DFT results

1. elemental silicon-I, S–N complex (S(Si)–N(i)), charge +1, Cs symmetry: r2SCAN meta-GGA average distance between the defect N and its 3 neighbouring Si atoms in a supercell of 64 lattice sites sampled at a single k-point 1.731 Å, average distance between the defect S and its 3 neighbouring Si atoms in a supercell of 64 lattice sites sampled at a single k-point 2.320 Å, net spin magnetic moment 0 μ_B